Relaxed structures from a DFT study of In on Ga's site at the perfect screw dislocation in GaP (F-43m)

They can include metastable forms and reference structures, such as a clean host or a free molecule. Learned potentials proposed many of the starting structures, and made any amorphous part.

The defect in the dipole's cell (Ga287InP288), relaxed in r2SCAN:
576
Lattice="20.4179 -18.8984 1.9269 19.8643 18.8984 -1.9277 0 0 15.4207" pbc="T T T"
Ga 28.942 9.842 -0.934
P 13.31 8.984 -0.718
P 26.704 9.1 -0.726
Ga 13.305 6.625 -0.647
Ga 15.535 9.783 -0.574
Ga 24.45 13.035 -0.572
P 17.796 5.886 -0.483
P 24.482 5.943 -0.541
Ga 20.018 6.695 -0.467
P 20.008 9.056 -0.509
Ga 22.233 9.864 -0.546
P 15.534 12.143 -0.541
P 22.224 12.227 -0.487
Ga 17.753 12.955 -0.455
Ga 17.825 3.529 -0.342
P 17.733 15.315 -0.313
Ga 19.944 16.137 -0.284
Ga 39.154 0.385 0.024
P 19.873 18.492 -0.028
Ga 5.565 0.461 0.098
Ga 28.822 0.526 0.204
P 24.699 -3.516 0.373
Ga 13.575 -2.841 0.368
P 5.474 2.807 0.371
Ga 34.598 3.505 0.433
Ga 26.923 -2.701 0.457
P 32.353 2.77 0.636
Ga 7.699 3.556 0.609
Ga 11.348 -6.05 0.744
P 11.393 -3.732 0.663
P 7.7 5.927 0.711
P 29.222 -6.676 0.809
Ga 30.075 6.696 0.877
P 9.938 9.037 0.948
P 30.08 9.058 0.948
Ga 9.932 6.671 1.028
P 9.087 -6.696 1.075
Ga 31.441 -5.895 1.145
P 31.419 -3.493 1.228
Ga 27.827 3.677 1.246
P 27.823 6.007 1.17
Ga 12.178 9.784 1.162
Ga 25.589 9.885 1.241
P 12.237 2.679 1.294
P 14.438 5.856 1.324
P 25.59 12.252 1.31
Ga 16.665 6.654 1.422
Ga 23.364 6.727 1.394
P 16.658 9.015 1.371
P 23.36 9.089 1.366
Ga 18.881 9.822 1.42
Ga 14.41 12.919 1.377
P 4.555 -3.499 1.52
Ga 33.676 -2.822 1.536
Ga 6.767 -2.661 1.452
P 10.302 -0.551 1.503
P 25.625 2.799 1.52
Ga 14.453 3.494 1.469
P 21.142 5.918 1.468
P 18.872 12.183 1.468
Ga 21.092 12.994 1.464
P 18.948 2.74 1.62
Ga 21.163 3.557 1.605
P 21.06 15.352 1.616
Ga 12.44 0.355 1.845
Ga 25.576 0.428 1.83
P 33.588 -0.484 1.94
P 16.821 -0.434 1.948
P 23.399 -0.38 1.911
Ga 2.199 0.422 1.927
Ga 19.026 0.387 1.897
P 6.686 -0.323 2.005
Ga 35.802 0.362 1.954
P 19.223 -16.157 2.206
Ga 21.438 -15.337 2.219
P 21.334 -3.546 2.201
Ga 16.885 -2.79 2.189
Ga 23.547 -2.727 2.238
P 19.147 -6.712 2.35
P 14.672 -3.603 2.316
P 35.735 2.711 2.304
Ga 4.361 3.587 2.311
P 21.415 -12.977 2.353
Ga 16.945 -12.236 2.399
Ga 23.638 -12.172 2.424
P 16.935 -9.875 2.448
Ga 19.159 -9.073 2.399
Ga 14.682 -5.961 2.445
Ga 21.368 -5.904 2.354
P 14.719 -13.031 2.498
P 23.635 -9.809 2.452
P 25.864 -6.639 2.508
P 28.128 -3.482 2.517
Ga 10.196 -2.799 2.5
Ga 25.861 -9.002 2.58
P 8.824 2.886 2.623
Ga 12.456 -9.104 2.657
P 12.46 -6.748 2.67
Ga 28.105 -5.859 2.681
Ga 31.207 3.545 2.671
P 31.214 5.903 2.749
Ga 28.889 0.566 2.839
Ga 8.744 0.565 2.896
Ga 28.947 9.86 2.925
P 11.078 5.87 3.021
P 32.6 -6.755 3.07
Ga 7.963 -5.859 3.062
P 28.962 2.888 3.127
Ga 11.077 3.498 3.12
Ga 26.707 6.742 3.148
P 13.299 9.016 3.139
P 26.71 9.103 3.143
P 7.987 -3.483 3.221
Ga 30.34 -2.795 3.233
Ga 13.307 6.649 3.21
P 24.483 5.95 3.317
P 20.007 9.049 3.345
Ga 15.532 9.79 3.283
Ga 22.231 9.857 3.309
P 15.527 12.15 3.317
Ga 24.449 13.026 3.277
P 34.823 -3.624 3.436
Ga 24.501 3.59 3.436
P 17.79 5.874 3.371
Ga 20.013 6.687 3.386
P 22.225 12.218 3.365
Ga 17.748 12.961 3.403
Ga 3.408 -2.724 3.505
P 15.589 2.701 3.454
Ga 17.812 3.514 3.514
P 17.722 15.321 3.547
Ga 37.032 -2.795 3.557
P 22.287 2.778 3.55
Ga 19.935 16.141 3.577
P 26.829 -0.322 3.734
P 3.267 -0.378 3.836
P 20.144 -0.406 3.846
P 36.986 -0.437 3.814
Ga 15.629 0.356 3.817
Ga 22.333 0.423 3.818
P 19.857 18.496 3.846
P 13.382 -0.458 3.919
Ga 5.447 0.428 3.918
Ga 32.59 0.362 3.945
Ga 39.184 0.388 3.856
P 22.564 -16.122 4.124
P 18.008 -3.579 4.13
Ga 20.219 -2.76 4.101
Ga 18.092 -15.376 4.166
P 24.694 -3.498 4.224
Ga 13.524 -2.808 4.223
P 30.448 -0.549 4.238
P 5.486 2.799 4.228
P 18.068 -13.014 4.305
Ga 20.292 -12.205 4.289
P 20.283 -9.842 4.328
P 22.5 -6.672 4.305
Ga 18.03 -5.938 4.272
Ga 26.908 -2.662 4.287
Ga 34.596 3.5 4.294
P 24.759 -12.953 4.358
Ga 15.815 -9.103 4.393
Ga 22.509 -9.035 4.364
P 15.811 -6.744 4.358
Ga 24.726 -5.863 4.392
Ga 13.591 -12.255 4.472
Ga 26.984 -12.167 4.527
P 13.591 -9.9 4.537
P 26.984 -9.808 4.531
P 11.277 -3.506 4.499
P 32.377 2.691 4.475
Ga 7.689 3.673 4.505
Ga 11.298 -5.901 4.594
P 7.683 6.003 4.58
P 29.23 -6.7 4.667
Ga 30.068 6.691 4.733
Ga 29.22 -9.061 4.75
P 9.941 9.046 4.805
P 30.076 9.053 4.802
P 9.079 -6.67 4.937
Ga 9.937 6.683 4.882
Ga 31.491 -6.052 4.995
P 27.839 5.932 5.037
Ga 12.179 9.787 5.05
P 31.536 -3.732 5.07
Ga 27.837 3.56 5.137
Ga 25.578 9.89 5.096
P 12.224 2.631 5.179
P 14.432 5.838 5.176
P 16.658 9.006 5.221
P 23.354 9.085 5.223
P 25.574 12.248 5.17
Ga 14.407 12.922 5.241
Ga 6.787 -2.698 5.28
Ga 14.445 3.469 5.332
P 21.137 5.919 5.323
Ga 16.66 6.644 5.276
Ga 23.358 6.723 5.251
Ga 18.882 9.82 5.272
P 18.877 12.182 5.318
Ga 21.099 12.996 5.315
P 4.563 -3.513 5.368
Ga 33.72 -2.846 5.374
P 25.613 2.808 5.375
Ga 8.717 0.523 5.513
P 18.947 2.741 5.472
Ga 21.161 3.56 5.456
P 21.074 15.357 5.464
Ga 25.701 0.46 5.641
P 33.787 -0.491 5.728
P 16.816 -0.441 5.745
Ga 19.012 0.386 5.721
P 6.579 -0.372 5.792
P 23.484 -0.365 5.757
Ga 2.198 0.422 5.816
Ga 35.937 0.364 5.796
Ga 12.351 0.318 5.915
Ga 16.876 -2.794 6.029
P 19.229 -16.157 6.057
Ga 21.442 -15.341 6.071
P 14.665 -3.611 6.139
P 21.345 -3.539 6.063
Ga 23.56 -2.714 6.099
P 21.418 -12.981 6.206
P 19.151 -6.709 6.21
Ga 21.374 -5.899 6.212
P 35.758 2.705 6.151
Ga 4.358 3.586 6.152
Ga 16.943 -12.237 6.257
Ga 23.64 -12.174 6.28
P 16.935 -9.875 6.309
P 23.632 -9.814 6.306
Ga 19.16 -9.07 6.257
Ga 14.679 -5.969 6.286
P 28.087 -3.515 6.341
P 14.717 -13.036 6.363
Ga 25.86 -9.024 6.43
P 25.853 -6.661 6.356
P 8.82 2.761 6.412
Ga 12.452 -9.108 6.48
P 12.451 -6.749 6.466
Ga 28.085 -5.879 6.523
P 30.424 -0.568 6.542
Ga 31.18 3.507 6.524
Ga 10.195 -2.893 6.569
P 31.203 5.876 6.595
Ga 28.941 9.844 6.781
Ga 7.943 -5.872 6.931
Ga 30.335 -2.896 6.874
P 10.289 -0.568 6.91
Ga 11.038 3.498 6.949
P 11.065 5.864 6.871
P 32.596 -6.753 6.984
P 28.958 2.769 7.044
Ga 26.7 6.747 6.975
P 13.31 8.98 6.992
P 26.703 9.101 6.986
P 7.947 -3.509 7.109
Ga 13.306 6.622 7.063
Ga 15.537 9.777 7.134
Ga 24.45 13.035 7.139
P 17.796 5.886 7.228
P 24.481 5.943 7.17
Ga 20.017 6.695 7.244
P 20.008 9.056 7.203
Ga 22.233 9.864 7.165
P 15.538 12.135 7.163
P 22.224 12.226 7.224
P 34.813 -3.618 7.311
P 15.613 2.709 7.316
Ga 24.496 3.583 7.307
Ga 17.756 12.953 7.255
Ga 37.023 -2.797 7.425
Ga 3.424 -2.716 7.354
P 22.279 2.776 7.403
Ga 17.824 3.529 7.369
P 17.737 15.312 7.396
Ga 19.948 16.135 7.425
Ga 32.487 0.317 7.547
Ga 22.328 0.42 7.641
P 3.354 -0.367 7.695
P 20.12 -0.402 7.688
P 26.71 -0.375 7.653
P 36.967 -0.443 7.717
Ga 15.789 0.366 7.668
Ga 39.161 0.386 7.737
P 19.882 18.49 7.68
P 13.639 -0.485 7.756
Ga 5.569 0.46 7.808
Ga 28.845 0.526 7.928
P 22.56 -16.12 7.984
Ga 18.104 -15.37 8.02
P 17.991 -3.574 7.982
Ga 20.205 -2.757 7.951
Ga 20.295 -12.205 8.142
Ga 18.02 -5.935 8.126
P 24.699 -3.516 8.082
Ga 13.575 -2.841 8.079
P 5.475 2.807 8.082
Ga 34.584 3.469 8.13
P 18.074 -13.013 8.159
P 24.761 -12.952 8.216
P 20.285 -9.845 8.183
Ga 15.803 -9.102 8.249
Ga 22.509 -9.039 8.22
P 15.796 -6.739 8.214
P 22.499 -6.679 8.161
Ga 24.725 -5.875 8.246
Ga 26.923 -2.702 8.165
Ga 13.575 -12.25 8.327
P 32.361 2.63 8.293
Ga 7.7 3.555 8.319
Ga 26.981 -12.148 8.412
P 13.571 -9.882 8.391
P 26.984 -9.793 8.4
P 11.393 -3.732 8.375
P 7.7 5.925 8.421
P 29.221 -6.68 8.518
Ga 11.348 -6.05 8.456
Ga 29.226 -9.05 8.609
Ga 30.077 6.686 8.586
Ga 9.932 6.669 8.738
P 9.938 9.034 8.658
P 30.08 9.051 8.659
P 9.086 -6.694 8.788
Ga 31.441 -5.912 8.856
P 31.423 -3.519 8.937
P 27.823 6.005 8.88
Ga 12.178 9.778 8.872
P 12.237 2.679 9.005
Ga 27.829 3.675 8.955
P 14.438 5.857 9.035
Ga 25.588 9.885 8.952
P 25.589 12.252 9.021
Ga 16.664 6.654 9.133
Ga 23.363 6.727 9.105
P 16.657 9.015 9.082
P 23.358 9.089 9.077
Ga 18.881 9.822 9.131
Ga 14.41 12.913 9.073
P 4.555 -3.499 9.232
Ga 33.668 -2.816 9.224
Ga 6.767 -2.66 9.164
P 10.302 -0.551 9.214
P 25.627 2.796 9.229
Ga 14.453 3.494 9.18
P 21.141 5.918 9.179
P 18.871 12.183 9.179
Ga 21.092 12.993 9.175
P 18.948 2.74 9.331
Ga 21.162 3.557 9.315
P 21.06 15.352 9.328
P 33.526 -0.465 9.524
Ga 25.582 0.423 9.532
P 23.402 -0.381 9.617
Ga 2.206 0.422 9.636
Ga 12.44 0.355 9.556
Ga 19.026 0.387 9.607
Ga 35.773 0.356 9.639
P 16.821 -0.434 9.659
P 6.687 -0.322 9.717
P 19.225 -16.157 9.917
Ga 21.44 -15.338 9.931
P 21.332 -3.549 9.91
Ga 16.885 -2.791 9.9
Ga 23.545 -2.728 9.947
P 14.672 -3.604 10.026
P 35.725 2.703 10.011
Ga 4.361 3.586 10.022
P 21.414 -12.978 10.063
Ga 16.934 -12.251 10.109
Ga 23.637 -12.174 10.135
Ga 19.154 -9.079 10.109
P 19.144 -6.717 10.06
Ga 21.365 -5.907 10.063
P 14.706 -13.059 10.206
P 16.929 -9.887 10.158
P 23.634 -9.811 10.162
P 25.861 -6.644 10.217
Ga 14.682 -5.963 10.155
P 28.119 -3.493 10.223
Ga 10.196 -2.798 10.211
Ga 25.859 -9.005 10.291
P 8.824 2.886 10.334
Ga 12.456 -9.107 10.368
P 12.459 -6.751 10.381
Ga 28.1 -5.868 10.389
Ga 31.216 3.492 10.356
P 31.219 5.865 10.444
Ga 28.868 0.563 10.527
Ga 8.744 0.566 10.608
Ga 28.946 9.861 10.632
P 11.078 5.871 10.732
P 32.6 -6.765 10.78
Ga 7.961 -5.857 10.773
P 28.961 2.88 10.835
Ga 11.077 3.499 10.831
P 7.986 -3.481 10.933
Ga 30.332 -2.818 10.924
Ga 13.307 6.649 10.922
Ga 26.707 6.741 10.856
P 13.298 9.016 10.852
P 26.71 9.102 10.852
P 24.483 5.949 11.026
Ga 15.53 9.795 10.993
Ga 22.23 9.857 11.02
P 15.522 12.157 11.025
Ga 24.448 13.027 10.988
P 34.826 -3.632 11.117
Ga 24.502 3.588 11.145
P 17.789 5.875 11.082
Ga 20.012 6.688 11.097
P 20.006 9.049 11.056
P 22.223 12.219 11.077
Ga 17.745 12.963 11.112
Ga 3.408 -2.724 11.217
P 15.588 2.702 11.165
Ga 17.811 3.514 11.225
Ga 37.032 -2.796 11.261
P 22.287 2.776 11.26
P 17.717 15.324 11.256
Ga 19.931 16.142 11.286
P 26.822 -0.329 11.445
P 3.267 -0.378 11.547
P 36.982 -0.436 11.498
Ga 15.629 0.356 11.528
Ga 22.335 0.421 11.525
P 13.382 -0.458 11.629
P 20.145 -0.407 11.555
Ga 32.577 0.344 11.583
Ga 5.447 0.428 11.63
Ga 39.182 0.386 11.552
P 19.848 18.497 11.551
P 22.564 -16.123 11.835
P 18.007 -3.582 11.84
Ga 20.218 -2.762 11.811
Ga 18.085 -15.383 11.875
P 24.69 -3.503 11.933
Ga 13.524 -2.808 11.933
P 30.43 -0.569 11.884
P 5.486 2.799 11.939
P 18.063 -13.02 12.015
Ga 20.287 -12.209 11.999
P 20.279 -9.846 12.038
P 22.496 -6.676 12.015
Ga 18.029 -5.941 11.982
Ga 26.903 -2.671 11.996
Ga 34.588 3.49 12.003
P 24.758 -12.955 12.068
Ga 15.812 -9.109 12.103
Ga 22.505 -9.039 12.074
P 15.809 -6.749 12.068
Ga 24.722 -5.867 12.101
Ga 13.587 -12.269 12.178
Ga 26.983 -12.169 12.238
P 13.589 -9.91 12.245
P 26.982 -9.812 12.241
P 11.278 -3.507 12.209
P 32.373 2.668 12.187
Ga 7.689 3.673 12.216
Ga 11.298 -5.901 12.303
P 7.683 6.003 12.291
P 29.225 -6.707 12.377
Ga 30.068 6.685 12.426
Ga 29.218 -9.065 12.46
P 9.94 9.047 12.517
P 30.076 9.048 12.503
P 9.079 -6.67 12.646
Ga 9.937 6.684 12.593
Ga 31.486 -6.06 12.702
P 27.84 5.93 12.744
P 31.531 -3.743 12.769
Ga 27.839 3.558 12.845
Ga 12.177 9.791 12.762
Ga 25.578 9.89 12.805
P 12.224 2.631 12.89
P 14.432 5.839 12.887
P 16.656 9.011 12.932
P 23.355 9.084 12.933
P 25.574 12.248 12.88
Ga 6.786 -2.697 12.992
Ga 14.445 3.47 13.043
P 21.137 5.918 13.033
Ga 16.659 6.648 12.986
Ga 23.359 6.723 12.961
Ga 18.881 9.822 12.983
P 18.874 12.185 13.028
Ga 14.405 12.927 12.954
Ga 21.097 12.997 13.026
P 4.562 -3.513 13.079
Ga 33.728 -2.883 13.055
P 25.614 2.807 13.084
Ga 8.716 0.523 13.225
P 18.947 2.74 13.182
Ga 21.161 3.559 13.166
P 21.07 15.359 13.174
P 33.823 -0.545 13.31
Ga 25.696 0.459 13.349
Ga 19.013 0.385 13.431
P 6.579 -0.371 13.504
P 16.817 -0.441 13.454
P 23.481 -0.367 13.467
Ga 2.192 0.421 13.525
Ga 35.944 0.357 13.486
Ga 12.351 0.319 13.625
Ga 16.876 -2.795 13.739
P 19.223 -16.16 13.767
Ga 21.437 -15.343 13.781
P 14.665 -3.611 13.849
P 21.344 -3.54 13.773
Ga 23.559 -2.716 13.809
P 21.415 -12.984 13.916
P 19.149 -6.711 13.92
Ga 21.372 -5.901 13.922
P 35.745 2.7 13.865
Ga 4.357 3.586 13.862
Ga 16.938 -12.242 13.968
Ga 23.637 -12.178 13.99
P 16.933 -9.879 14.019
P 23.628 -9.819 14.016
Ga 19.158 -9.073 13.967
Ga 14.679 -5.97 13.995
P 14.712 -13.044 14.073
Ga 25.856 -9.03 14.141
P 25.845 -6.67 14.067
P 28.07 -3.537 14.05
P 8.82 2.762 14.123
Ga 12.452 -9.11 14.187
P 12.451 -6.751 14.175
Ga 28.074 -5.894 14.234
P 30.306 -0.607 14.151
Ga 31.171 3.535 14.238
Ga 10.195 -2.893 14.279
P 31.198 5.897 14.297
Ga 7.943 -5.872 14.64
Ga 30.316 -2.914 14.565
P 10.289 -0.569 14.62
P 11.065 5.865 14.582
P 32.593 -6.748 14.696
Ga 11.039 3.499 14.66
Ga 26.701 6.747 14.683
P 7.947 -3.509 14.818
P 28.957 2.773 14.756
P 34.806 -3.612 15.024
P 15.614 2.708 15.026
Ga 24.497 3.583 15.017
Ga 37.018 -2.796 15.136
Ga 3.421 -2.716 15.065
P 22.28 2.776 15.113
In 32.45 0.331 15.261
P 3.349 -0.366 15.406
P 20.12 -0.402 15.398
P 26.689 -0.375 15.371
P 36.957 -0.441 15.424
Ga 15.79 0.366 15.378
Ga 22.328 0.42 15.352
P 13.639 -0.485 15.466
P 22.558 -16.121 15.693
Ga 18.095 -15.374 15.732
P 17.992 -3.574 15.692
Ga 20.206 -2.757 15.662
Ga 18.021 -5.934 15.837
P 18.071 -13.014 15.87
P 24.76 -12.951 15.926
Ga 20.293 -12.207 15.852
P 20.284 -9.846 15.893
Ga 22.508 -9.04 15.93
P 15.797 -6.737 15.924
P 22.498 -6.68 15.872
Ga 13.577 -12.246 16.036
Ga 15.804 -9.099 15.959
Ga 24.723 -5.876 15.957
Ga 26.981 -12.147 16.123
P 13.571 -9.878 16.1
P 26.985 -9.791 16.11
Ga 29.228 -9.046 16.32
